First-principles data

compound & symmetry & functional & result \\
\hline
C₆H₁₂N₄OS & P-1 & r²SCAN+rVV10 & elastic constant C45 -8.0 GPa; elastic constant C46 -1.1 GPa; elastic constant C56 4.4 GPa \\
LiPt & P-6m2 & DFT (r2SCAN) & CIELAB lightness 81; CIELAB a* 0.00; CIELAB b* 5; CIELAB chroma 5 \\
Cu₄AuSb & F-43m & DFT (r2SCAN) & density of states at the Fermi level with spin-orbit coupling 0.20 per eV per atom \\
Na₆SeO₆ & R-3 & r²SCAN shifted to the HSE06 gap & ordinary-ray index of refraction at a wavelength of 589 nm 1.71; RI at 589 nm (along c) 1.77 \\
Rb₂WOCl₅ & I4mm & r²SCAN+U+rVV10 & modulus of the W atomic spin moment with SO coupling 0.32 μ_B \\
K₆PdF₁₂ & R-3 & hybrid DFT (HSE06) & calculated spin-resolved band gap (one channel) 4.76 eV \\
ordered Cs₀.₇₅Na₀.₂₅O₂ & I-42m & DFT (r2SCAN) & Bader partial charge averaged over Cs sites 0.89 e; Bader partial charge averaged over Na sites 0.90 e; Bader partial charge averaged over O sites -0.45 e \\
Sr2Al7Sn & P-4m2 & DFT (r2SCAN) & electric field gradient V_zz at Sr 1.48 ×10²¹ V/m²; strontium electric field gradient (EFG) asymmetry parameter 0.58; absolute value of eQV_zz/h at the strontium nucleus 10.9 MHz; Sr NQR frequency ν_NQR (highest line) 1.77 MHz; electric field gradient V_zz at Sn -12.0 ×10²¹ V/m²; tin electric field gradient (EFG) asymmetry parameter 0.00 \\
Hf₃NbRh₂ & P4/mmm & DFT (r2SCAN) & hyperbolic bandwidth 0.00 eV; mean imaginary dielectric constant ε₂ due to interband transitions at wavelengths of 800 to 2500 nm 47 \\
Sc₃S₄ & C2/m & DFT (r2SCAN) & formation energy per atom -2.17 eV atom⁻¹ \\
Cs2TlScF6 & Fm-3m & r²SCAN shifted to the HSE06 gap & refractive index extrapolated to infinite wavelength 1.61; electronic dielectric constant 2.59; refractive index at 589 nm 1.63; Abbe's number 47; direct-transition absorption onset at α = 1 × 10⁴ cm⁻¹ 6.60 eV; calculated energy difference ΔE (absorption onset minus band gap) 0.31 eV \\
ZrTiN2 & I41/amd & DFT (r2SCAN) & unscreened plasma frequency 7.42 eV; root-mean-square Fermi velocity 7.54 ×10⁵ m/s; ρ_0 × λ 6.91 ×10⁻¹⁶ Ω m²; smallest principal plasma frequency 6.99 eV; maximum plasma frequency 7.63 eV; ρ_0λ along the best axis 6.51 ×10⁻¹⁶ Ω m² \\
Ca₂YPd₃ & Cmmm & DFT (r2SCAN) & atomic volume 21.6 Å³/atom \\
Mg5Ni & Pmma & DFT (r2SCAN) & atomic volume 19.8 Å³/atom \\
Rb₆Pd₃Br₄Cl₈ & Amm2 & r²SCAN+rVV10 & hole effective mass along a 2.0 m₀ \\
GaHCl2 & C2/c & hybrid DFT (HSE06) & calculated band gap 6.19 eV \\